DFT results

Hf$_5$S$_2$Se$_8$ in P$\bar{3}$m1 by PBE+D3(BJ) -> atomic volume 24 Å³/atom
GeCO$_4$ in F$\bar{4}$3m by DFT-PBEsol -> atomic volume 15 Å³/atom
CsBiZr$_2$O$_6$ in P4/mmm by SevenNet-l3i5 (machine-learned potential) (remark: without LO-TO splitting) -> highest optical phonon frequency at Γ 729 cm⁻¹
Cd$_2$HgS$_2$Se in P3m1, external pressure of 2 GPa by HSE06@PBE -> computed band gap E$_g$ 1.0 eV